Computed values

We ran transition-state theory on optB88-vdW//r²SCAN+rVV10 on the reaction Ru(tmm)(CO)3 → C7H5O3Ru* + H* (by C-H scission; Ru(tmm)(CO)3 = tricarbonyl(trimethylenemethane)ruthenium) at a full inhibitor layer of butyl(dimethylamino)dimethylsilane (bound by SiMe2(nBu)(NMe2) → SiC8H20N* + ½ H2; 1.9 per nm²) on bare Ru(0001) slab (10 Pa gas pressure, 1.57 nm² cell) (remark: not checked against measurements; a higher saddle may lie on the way; from a constrained structure, not a true saddle; no path to this product was searched; the inhibitors move aside, over an unknown barrier; the rate leaves out the wait in a deeper state, so may be far too fast; the top may be a constrained point on the way into the layer; with estimated vibrations) and found that its log10 of the net turnover frequency in s⁻¹ at 150 °C, neglecting competing reactions is 1.3, its log10 of the net turnover frequency in s⁻¹ at 250 °C, neglecting competing reactions is 0.7 and its log10 of the net turnover frequency in s⁻¹ at 350 °C, neglecting competing reactions is 0.4. We ran transition-state theory on rev-vdW-DF2//r²SCAN+rVV10 on the reaction [C6H5N]H* + Hf(NMe2)4 → [C6H5N]Hf(NMe2)3* + HNMe2 (Hf(NMe2)4 = tetrakis(dimethylamido)hafnium) at a full inhibitor layer of aniline (bound by aniline → C6H6N* + ½ H2; 2.7 per nm²) on bare W(110) slab (10 Pa gas pressure, 1.48 nm² cell) (remark: not checked against measurements; with estimated vibrations) and found that its log10 of the net turnover frequency in s⁻¹ at 150 °C, neglecting competing reactions is -9.0, its log10 of the net turnover frequency in s⁻¹ at 250 °C, neglecting competing reactions is -8.6 and its log10 of the net turnover frequency in s⁻¹ at 350 °C, neglecting competing reactions is -8.3. We ran transition-state theory on HSE06-D3(BJ)//r²SCAN+rVV10 on the reaction Ru(tmm)(CO)3 → Ru(tmm)(CO)2* + CO (Ru(tmm)(CO)3 = tricarbonyl(trimethylenemethane)ruthenium) at a full inhibitor layer of (dimethylamino)trimethylsilane (bound by SiMe3(NMe2) → SiC3H9* + C2H6N*; 0.8 per nm²) on bare a-HfO2 (10 Pa gas pressure, 1.19 nm² cell) (remark: not checked against measurements; one patch of a glass that a learned potential made; with estimated vibrations) and found that its log10 of the net turnover frequency in s⁻¹ at 150 °C, neglecting competing reactions is -9.1, its log10 of the net turnover frequency in s⁻¹ at 250 °C, neglecting competing reactions is -7.5 and its log10 of the net turnover frequency in s⁻¹ at 350 °C, neglecting competing reactions is -6.4. We ran transition-state theory on HSE06-D3(BJ)//r²SCAN+rVV10 on the reaction CCTBA → Co2(CO)5(C6H10)* + CO (CCTBA = dicobalt hexacarbonyl tert-butylacetylene) at a full inhibitor layer of (dimethylamino)trimethylsilane (bound by SiMe3(NMe2) + H* → SiC3H9* + C2H7N; 2.8 per nm²) on amorphous SiO2 with 4.1 OH per nm² (1.45 nm² cell, gas at 10 Pa) (remark: not checked against measurements; from a constrained structure, not a true saddle; its electronic state is in doubt; one patch of a glass that a learned potential made; the final products' energy is unknown; the slab has a lower form; with estimated vibrations) and found that its log10 of the net turnover frequency in s⁻¹ at 150 °C, neglecting competing reactions is -41.8, its log10 of the net turnover frequency in s⁻¹ at 250 °C, neglecting competing reactions is -33.9 and its log10 of the net turnover frequency in s⁻¹ at 350 °C, neglecting competing reactions is -28.5. We ran transition-state theory on rev-vdW-DF2//r²SCAN+rVV10 on the reaction Hf(NMe2)4 → Hf(NMe2)3* + NMe2* (Hf(NMe2)4 = tetrakis(dimethylamido)hafnium) at a full inhibitor layer of octylphosphonic acid (bound by OctPO3H2 → PC8H18O3* + ½ H2; 5.4 per nm²) on bare Cu(111) (1.48 nm² cell, gas at 10 Pa) (remark: not checked against measurements; a surface atom is drawn up, over an unknown barrier; from a constrained structure, not a true saddle; its electronic state is in doubt; the final products' energy is unknown; the inhibitors move aside, over an unknown barrier; with estimated vibrations) and found that its log10 of the net turnover frequency in s⁻¹ at 150 °C, neglecting competing reactions is -53.1, its log10 of the net turnover frequency in s⁻¹ at 250 °C, neglecting competing reactions is -44.0 and its log10 of the net turnover frequency in s⁻¹ at 350 °C, neglecting competing reactions is -37.8. When the reaction Hf(MeCp)2Me2 → C14H19Hf* + H* (by C-H scission, on the surface's metal atoms; Hf(MeCp)2Me2 = dimethylbis(methylcyclopentadienyl)hafnium) on bare TiN(100) (1.78 nm² cell, gas at 10 Pa) is calculated with transition-state theory on r²SCAN+rVV10 (remark: this method missed its lab check on sticking probabilities; assumes that the H is carried off; other bonds change too), the log10 of the net turnover frequency in s⁻¹ at 150 °C, neglecting competing reactions is -3.6, the log10 of the net turnover frequency in s⁻¹ at 250 °C, neglecting competing reactions is -3.3, the log10 of the net turnover frequency in s⁻¹ at 350 °C, neglecting competing reactions is -3.0 and the log10 of the net turnover frequency in s⁻¹ at 450 °C, neglecting competing reactions is -2.8.